Q: What does r²SCAN give for PdNiLaAs2 (space group P4/nmm)?
A: The mean net atomic charge of La from Bader analysis is 1.61 e, the mean net atomic charge of Ni from Bader analysis is -0.12 e, the mean net atomic charge of Pd from Bader analysis is -0.36 e and the mean net atomic charge of As from Bader analysis is -0.57 e.

Q: What does r2SCAN+rVV10 give for UGdH2I4 (space group P-6m2)?
A: The mean net atomic charge of Gd from Bader analysis is 1.83 e, the mean net atomic charge of U from Bader analysis is 1.78 e, the mean net atomic charge of H from Bader analysis is -0.62 e and the mean net atomic charge of I from Bader analysis is -0.59 e.

Task: estimate the r²SCAN result for Pd3ScSr2As4 (space group P-4m2).
Answer: mean net atomic charge of Sr from Bader analysis 1.43 e, mean net atomic charge of Sc from Bader analysis 1.57 e, mean net atomic charge of Pd from Bader analysis -0.51 e and mean net atomic charge of As from Bader analysis -0.73 e

Task: estimate the r²SCAN result for Ta4InC2S (space group P-6m2).
Answer: mean net atomic charge of Ta from Bader analysis 1.49 e, mean net atomic charge of In from Bader analysis -0.54 e, mean net atomic charge of C from Bader analysis -2.04 e and mean net atomic charge of S from Bader analysis -1.33 e

Q: What does r²SCAN give for ordered ZnTe0.5S0.5 (space group Cm)?
A: The mean net atomic charge of Zn from Bader analysis is 0.79 e, the mean net atomic charge of Te from Bader analysis is -0.61 e and the mean net atomic charge of S from Bader analysis is -0.96 e.

Q: What does r²SCAN give for PdSrP (space group P6_3/mmc)?
A: The mean net atomic charge of Sr from Bader analysis is 1.44 e, the mean net atomic charge of Pd from Bader analysis is -0.54 e and the mean net atomic charge of P from Bader analysis is -0.90 e.

Q: What does r2SCAN+rVV10 give for C6H6N4Ni (space group Pbcn)?
A: The mean net atomic charge of Ni from Bader analysis is 0.97 e, the mean net atomic charge of C from Bader analysis is 0.60 e, the mean net atomic charge of N from Bader analysis is -1.29 e and the mean net atomic charge of H from Bader analysis is 0.09 e.

Q: What does r²SCAN give for monoclinic Co2NiSe4?
A: The mean net atomic charge of Ni from Bader analysis is 0.58 e, the mean net atomic charge of Co from Bader analysis is 0.57 e and the mean net atomic charge of Se from Bader analysis is -0.43 e.

Q: What does r²SCAN give for Ta6RhSn (space group Pm-3)?
A: The mean net atomic charge of Ta from Bader analysis is 0.44 e, the mean net atomic charge of Rh from Bader analysis is -1.67 e and the mean net atomic charge of Sn from Bader analysis is -0.96 e.

Q: What does r²SCAN give for NH4ScAs2O7 (space group P2_1/c)?
A: The mean net atomic charge of N from Bader analysis is -1.18 e, the mean net atomic charge of H from Bader analysis is 0.51 e, the mean net atomic charge of Sc from Bader analysis is 2.21 e, the mean net atomic charge of As from Bader analysis is 2.86 e and the mean net atomic charge of O from Bader analysis is -1.25 e.

Task: estimate the r²SCAN result for ScNbGaC (space group P-6m2).
Answer: mean net atomic charge of Sc from Bader analysis 1.57 e, mean net atomic charge of Nb from Bader analysis 1.35 e, mean net atomic charge of Ga from Bader analysis -0.91 e and mean net atomic charge of C from Bader analysis -2.00 e

Q: What does r²SCAN give for AlCa3As3 (space group Pnma)?
A: The mean net atomic charge of Ca from Bader analysis is 1.43 e, the mean net atomic charge of Al from Bader analysis is 1.92 e and the mean net atomic charge of As from Bader analysis is -2.07 e.

Q: What does r²SCAN give for Nb3CdBi6O18 (space group P1)?
A: The mean net atomic charge of Bi from Bader analysis is 2.01 e, the mean net atomic charge of Cd from Bader analysis is 1.34 e, the mean net atomic charge of Nb from Bader analysis is 2.82 e and the mean net atomic charge of O from Bader analysis is -1.21 e.

Task: estimate the r2SCAN+rVV10 result for C26H20N2 (space group C2).
Answer: mean net atomic charge of C from Bader analysis 0.06 e, mean net atomic charge of H from Bader analysis 0.05 e and mean net atomic charge of N from Bader analysis -1.29 e

Q: What does r²SCAN give for BaLa2(TeO6)(O2) (space group P-1)?
A: The mean net atomic charge of Ba from Bader analysis is 1.67 e, the mean net atomic charge of La from Bader analysis is 2.20 e, the mean net atomic charge of Te from Bader analysis is 3.40 e and the mean net atomic charge of O from Bader analysis is -1.18 e.

Q: What does r2SCAN+rVV10 give for C15H11N3O4S (space group P2_1)?
A: The mean net atomic charge of C from Bader analysis is 0.10 e, the mean net atomic charge of H from Bader analysis is 0.13 e, the mean net atomic charge of O from Bader analysis is -0.94 e, the mean net atomic charge of N from Bader analysis is -0.78 e and the mean net atomic charge of S from Bader analysis is 3.19 e.